According to scalar-relativistic ωB97M-V, an isolated Ag⁰–Hf⁰ atom pair (lowest electronic state found, relative to the separate atoms) (remark: not checked against measurements; lacks spin-orbit coupling, which matters here) has an interatomic potential energy U(r) at r = 1.8 Å of 6.638 eV, an interatomic potential energy U(r) at r = 2 Å of 2.259 eV, an interatomic potential energy U(r) at r = 2.2 Å of 0.192 eV and an interatomic potential energy U(r) at r = 2.4 Å of -0.767 eV. According to scalar-relativistic CCSD(T), an isolated pair of neutral Sc and Pd atoms (lowest electronic state found, relative to the separate atoms) (remark: not checked against measurements) has an interatomic potential energy U(r) at r = 0.3 Å of 6637.2 eV, an interatomic potential energy U(r) at r = 0.35 Å of 4452.8 eV, an interatomic potential energy U(r) at r = 0.4 Å of 3111.7 eV, an interatomic potential energy U(r) at r = 0.45 Å of 2244.8 eV, an interatomic potential energy U(r) at r = 0.5 Å of 1658.9 eV and an interatomic potential energy U(r) at r = 0.6 Å of 956.5 eV. According to scalar-relativistic LDA, an isolated He⁰–Ag⁰ atom pair (lowest electronic state found, relative to the separate atoms) (remark: not checked against measurements) has an interatomic potential energy U(r) at r = 0.07 Å of 10979.1 eV, an interatomic potential energy U(r) at r = 0.1 Å of 6373.1 eV, an interatomic potential energy U(r) at r = 0.125 Å of 4395.0 eV, an interatomic potential energy U(r) at r = 0.15 Å of 3188.1 eV, an interatomic potential energy U(r) at r = 0.2 Å of 1879.6 eV and an interatomic potential energy U(r) at r = 0.25 Å of 1220.9 eV. At the scalar-relativistic LDA level, an isolated Li⁰–Be⁰ atom pair (lowest electronic state found, relative to the separate atoms) (remark: not checked against measurements) shows an interatomic potential energy U(r) at r = 0.05 Å of 2668.9 eV, an interatomic potential energy U(r) at r = 0.07 Å of 1734.7 eV, an interatomic potential energy U(r) at r = 0.1 Å of 1069.6 eV, an interatomic potential energy U(r) at r = 0.125 Å of 777.9 eV, an interatomic potential energy U(r) at r = 0.15 Å of 594.2 eV and an interatomic potential energy U(r) at r = 0.2 Å of 379.6 eV.